DFT results

Formula	Case	Method	Remark	Result
amorphous 3:1:1 indium-gallium-zinc oxide	H on metal at an O vacancy holding one H (charge -1; with two electrons trapped on metals)	r²SCAN	such values missed their lab check, which had only other elements; a learned potential made the glass; most sites may ionize in a larger cell; some sites aren't minima in HSE06; some sites include a lasting rearrangement of the glass; most sites are probably less stable than at charge +1	site-averaged ²H quadrupolar coupling magnitude abs(C_Q) over 12 sites bonded to 1 In and 1 Zn 0.066 MHz
low-density amorphous InGaZnO4 (4.75 g/cm³)	hydroxyl's H at interstitial H (charge +1)	LAK on r2SCAN geometries	such values missed their lab check, which had only other elements; a learned potential made the glass; some sites aren't minima in HSE06; some sites include a lasting rearrangement of the glass	size of the quadrupole coupling C_Q of ²H (mean over the 4 sites where its O is bonded to 1 In, 1 Ga and 1 Zn) 0.263 MHz
amorphous indium zinc oxide with an atomic In:Zn ratio of 5:1	hydroxyl's H at an O vacancy holding two H (charge +2)	HSE06 on r2SCAN geometries	such values missed their lab check, which had only other elements; a learned potential made the glass; some sites include a lasting rearrangement of the glass	mean magnitude of the ²H quadrupolar coupling constant C_Q over 7 sites 0.243 MHz; minimum magnitude of the ²H quadrupolar coupling constant C_Q over 7 sites 0.153 MHz; ²H C_Q magnitude (max. of 7 sites) 0.300 MHz; variability (1 SD) in the magnitude of the ²H QCC (C_Q) across 7 sites 0.055 MHz
Ga2O3 with an amorphous structure	hydroxyl's H at interstitial H (charge +1)	r²SCAN	such values missed their lab check, which had only other elements; a learned potential made the glass; some sites include a lasting rearrangement of the glass	mean magnitude of the ²H quadrupolar coupling constant C_Q over 31 sites 0.240 MHz; minimum magnitude of the ²H quadrupolar coupling constant C_Q over 31 sites 0.142 MHz; ²H C_Q magnitude (max. of 31 sites) 0.293 MHz; variability (1 SD) in the magnitude of the ²H QCC (C_Q) across 31 sites 0.045 MHz; ²H quadrupole coupling constant magnitude C_Q averaged over the 26 sites where the parent O is coordinated by 2 Ga 0.242 MHz; ²H quadrupole coupling constant magnitude C_Q averaged over the 5 sites where the parent O is coordinated by 3 Ga 0.229 MHz
amorphous 2:1:1 indium-gallium-zinc oxide	H on metal at interstitial H (charge -1)	HSE06 on r2SCAN geometries	such values missed their lab check, which had only other elements; a learned potential made the glass; some sites aren't minima in HSE06; some sites include a lasting rearrangement of the glass; most sites probably have a lower form	site-averaged ²H quadrupolar coupling magnitude abs(C_Q) over 6 sites bonded to 1 In and 1 Ga 0.055 MHz
amorphous gallium zinc oxide with an atomic Ga:Zn ratio of 1:2	hydroxyl's H at an O vacancy holding two H (charge +2)	HSE06 on r2SCAN geometries	such values missed their lab check, which had only other elements; a learned potential made the glass; some sites include a lasting rearrangement of the glass	mean magnitude of the ²H quadrupolar coupling constant C_Q over 7 sites 0.230 MHz; minimum magnitude of the ²H quadrupolar coupling constant C_Q over 7 sites 0.152 MHz; ²H C_Q magnitude (max. of 7 sites) 0.290 MHz; variability (1 SD) in the magnitude of the ²H QCC (C_Q) across 7 sites 0.059 MHz
amorphous In-Zn oxide (In:Zn = 1:1)	hydroxyl's H at an O vacancy holding two H (charge +2)	HSE06 on r2SCAN geometries	such values missed their lab check, which had only other elements; a learned potential made the glass; some sites aren't minima in HSE06; some sites include a lasting rearrangement of the glass	mean magnitude of the ²H quadrupolar coupling constant C_Q over 7 sites 0.206 MHz; minimum magnitude of the ²H quadrupolar coupling constant C_Q over 7 sites 0.166 MHz; ²H C_Q magnitude (max. of 7 sites) 0.265 MHz; variability (1 SD) in the magnitude of the ²H QCC (C_Q) across 7 sites 0.040 MHz
amorphous gallium zinc oxide with an atomic Ga:Zn ratio of 1:1	hydroxyl's H at an O vacancy holding two H (charge +2)	r²SCAN	such values missed their lab check, which had only other elements; a learned potential made the glass; some sites include a lasting rearrangement of the glass	mean magnitude of the ²H quadrupolar coupling constant C_Q over 8 sites 0.269 MHz; minimum magnitude of the ²H quadrupolar coupling constant C_Q over 8 sites 0.242 MHz; ²H C_Q magnitude (max. of 8 sites) 0.300 MHz; variability (1 SD) in the magnitude of the ²H QCC (C_Q) across 8 sites 0.018 MHz; ²H quadrupole coupling constant magnitude C_Q averaged over the 3 sites where the parent O is coordinated by 2 Ga 0.273 MHz; ²H quadrupole coupling constant magnitude C_Q averaged over the 3 sites where the parent O is coordinated by 3 Zn 0.254 MHz